Simulation summary

Crystal; System; Functional; Remark; Log10 of the reaction probability per collision from the gas (300 °C, if the layer doesn't block it)
elementary step *N2H4 → *NH2NH + *H on Ir(211) in the presence of 1.6 adsorbed MeCp per nm²; lateral cell area: 1.82 nm²; harmonic transition-state theory on optB88-vdW//rev-vdW-DF2; "the same calculation in rev-vdW-DF2 missed its lab check on clean surfaces' barriers; any barrier to entering the layer is left out"; 0.0
Ru(CO)5* dissociation to Ru(CO)4* + CO* on CO-precovered Ru(0001) (3.8 CO nm⁻²); lateral cell area: 1.59 nm²; harmonic transition-state theory on optB88-vdW//rev-vdW-DF2; "the same calculation in rev-vdW-DF2 missed its lab check on clean surfaces' barriers; the saddle is mainly another motion than the bond's breaking; may be too fast, as any rise to the separated fragments isn't counted"; 0.0